Computed values

When the (001) surface of TiSnS4 [P21/c] (9.1 Å film) is calculated with LDA, the DOS near E_F (about ±0.2 eV) is 0.138 states/eV per atom.
When a film with its surfaces parallel to the (010) planes of WIrRh (slab thickness of about 9 Å, surface indexed in the ordered cell) is calculated with PBEsol, the DOS near E_F (about ±0.2 eV) is 1.125 states/eV per atom.
We ran r2SCAN+SOC on the trigonal Nb4W3Mo2 (10-10) surface [P-3m1, trigonal] (thickness t = 7.8 Å) (remark: doubtful) and found that its DOS near E_F (about ±0.2 eV) is 0.872 states/eV per atom.
We ran HSE06 on the (110) surface of Pd2InAl [P4/mmm] (4.3 Å film) (remark: doubtful) and found that its DOS near E_F (about ±0.2 eV) is 0.445 states/eV per atom.
When a (110) film of Sc2FePt (about 11 Å thick, with Ru for the outermost Fe) is calculated with HSE06 (remark: doubtful), the DOS near E_F (about ±0.2 eV) is 0.551 states/eV per atom.
We ran PBEsol on a film with its surfaces parallel to the (001) planes of Ru2Co3 (~13 Å thick ({110} of the parent cubic lattice), outermost Ru replaced by Pd) and found that its DOS near E_F (about ±0.2 eV) is 1.218 states/eV per atom, its spin polarization near the Fermi level is -48.46 % and its largest local magnetic moment (spin contribution) is 1.903 μ_B.
We ran LDA on the (10-10) surface of Ba2Pt2Al [R-3m] (7.5 Å film) and found that its DOS near E_F (about ±0.2 eV) is 0.632 states/eV per atom.
We ran optPBE-vdW on orthorhombic LaBi2Sb2 [Cmcm, orthorhombic] and found that its DOS near E_F (about ±0.2 eV) is 0.502 states/eV per atom.
When orthorhombic Ca2MgPd2 [Immm, orthorhombic] is calculated with WC, the DOS near E_F (about ±0.2 eV) is 0.424 states/eV per atom.
When the tetragonal Sc4ZrPd5 (110) surface [P4/mmm, tetragonal] (thickness t = 9.1 Å) is calculated with HSE06, the DOS near E_F (about ±0.2 eV) is 0.530 states/eV per atom.
When the rhombohedral TiAu3Zn3 (10-11) surface [R-3, rhombohedral] (thickness t = 11.0 Å) is calculated with LDA, the DOS near E_F (about ±0.2 eV) is 0.517 states/eV per atom and the largest local magnetic moment (spin contribution) is 0.001 μ_B.
When the (100) surface of NiBi [Cmcm] (3.7 Å film) is calculated with LDA (remark: doubtful), the DOS near E_F (about ±0.2 eV) is 0.848 states/eV per atom.
We ran PBEsol on the rhombohedral Pd3Au2In2Sn (11-20) surface [R3m, rhombohedral] (thickness t = 8.8 Å) (remark: doubtful: the cells may differ in a second way, such as a distortion that only some of them made, so their differences needn't come from the stated change) and found that its DOS near E_F (about ±0.2 eV) is 0.421 states/eV per atom.
When the orthorhombic HfVO4 (100) surface [Pmmm, orthorhombic] (thickness t = 7.7 Å) is calculated with LDA, the DOS near E_F (about ±0.2 eV) is 0.435 states/eV per atom, the spin polarization near the Fermi level is 75.15 % and the largest local magnetic moment (spin contribution) is 1.003 μ_B.
We ran vdW-DF-cx on La3IrAu [Cmcm] and found that its DOS near E_F (about ±0.2 eV) is 0.874 states/eV per atom.
When the monoclinic Sr2ZnGeN (010) surface [P2_1/m, monoclinic] (thickness t = 7.5 Å) is calculated with PBEsol, the DOS near E_F (about ±0.2 eV) is 0.755 states/eV per atom.
We ran PBEsol on the orthorhombic Au4Al (010) surface [Cmmm, orthorhombic] (thickness t = 14.6 Å) and found that its DOS near E_F (about ±0.2 eV) is 0.354 states/eV per atom.
We ran r2SCAN+SOC on the tetragonal TiTaMo2 (110) surface [P4mm, tetragonal] (thickness t = 8.9 Å) and found that its DOS near E_F (about ±0.2 eV) is 0.947 states/eV per atom.
When the (10-10) surface of Cu5Si [P-62m] (11.4 Å film) is calculated with LDA, the DOS near E_F (about ±0.2 eV) is 0.364 states/eV per atom.
We ran r2SCAN on the (100) surface of Co2PtNi4 [Imm2] (3.8 Å film) and found that its DOS near E_F (about ±0.2 eV) is 0.906 states/eV per atom, its spin polarization near the Fermi level is -66.42 % and its largest local magnetic moment (spin contribution) is 2.239 μ_B.
When the (110) surface of Pt2Pd [I4/mmm] (5.9 Å film) is calculated with HSE06, the DOS near E_F (about ±0.2 eV) is 1.004 states/eV per atom.
When a film with its surfaces parallel to the (001) planes of ScNiAl2 (thickness ≈ 13 Å, Zn substituted for the outermost Al) is calculated with r2SCAN (remark: doubtful: the average over energy may be far from the value at the Fermi level itself, and can even change the other way), the DOS near E_F (about ±0.2 eV) is 0.560 states/eV per atom.
When the (110) surface of HoCu2In [Fm-3m] (4.6 Å film) is calculated with r2SCAN (remark: doubtful), the DOS near E_F (about ±0.2 eV) is 1.056 states/eV per atom and the spin polarization near the Fermi level is -63.25 %.
We ran HSE06 on a film with its surfaces parallel to the (110) planes of Zr3Fe2Rh (~9 Å thick ({110} of the parent cubic lattice), outermost Fe replaced by Co) and found that its DOS near E_F (about ±0.2 eV) is 0.389 states/eV per atom, its spin polarization near the Fermi level is -9.77 % and its largest local magnetic moment (spin contribution) is 2.023 μ_B.
When the tetragonal Rh4PdAl5 (110) surface [P4/mmm, tetragonal] (thickness t = 6.3 Å) is calculated with HSE06, the DOS near E_F (about ±0.2 eV) is 0.389 states/eV per atom.
We ran r2SCAN+D3(BJ) on a sheet of Hf3Ta2Se10 [C2/m] (2 layers) and found that its DOS near E_F (about ±0.2 eV) is 0.311 states/eV per atom.
We ran r2SCAN on the (11-20) surface of AgCu6 [R-3] (3.4 Å film) and found that its DOS near E_F (about ±0.2 eV) is 0.291 states/eV per atom.
We ran HSE06 on a film with its surfaces parallel to the (110) planes of CoPtCuAl5 (thickness ≈ 8 Å, In substituted for the outermost Al) and found that its DOS near E_F (about ±0.2 eV) is 0.325 states/eV per atom.
We ran HSEsol on the (100) surface of ScGeTe [P4/nmm] (17.2 Å film) and found that its DOS near E_F (about ±0.2 eV) is 0.363 states/eV per atom.
We ran r2SCAN-L on the rhombohedral Ru6Pt (11-20) surface [R-3m, rhombohedral] (thickness t = 4.0 Å) (remark: doubtful) and found that its DOS near E_F (about ±0.2 eV) is 1.333 states/eV per atom.
When the (101) surface of Ta8Mo [I4/mmm] (12.3 Å film) is calculated with PBEsol (remark: doubtful), the DOS near E_F (about ±0.2 eV) is 1.045 states/eV per atom.
We ran LDA on CaHf4Zn5 [P4/mmm] and found that its DOS near E_F (about ±0.2 eV) is 0.456 states/eV per atom.